tetragonal VPt8 [I4/mmm, tetragonal] by DFT-r2SCAN -> vibrational free energy (50 K) 23 meV/atom, vibrational free energy (100 K) 18 meV/atom, vibrational free energy (200 K) -5 meV/atom, vibrational free energy (298 K) -41 meV/atom, vibrational free energy (600 K) -192 meV/atom, vibrational free energy (1000 K) -453 meV/atom
La2YSbO7 [Imma] by DFT-r2SCAN -> vibrational free energy (50 K) 59 meV/atom, vibrational free energy (100 K) 57 meV/atom, vibrational free energy (200 K) 46 meV/atom, vibrational free energy (298 K) 27 meV/atom, vibrational free energy (600 K) -68 meV/atom, vibrational free energy (1000 K) -251 meV/atom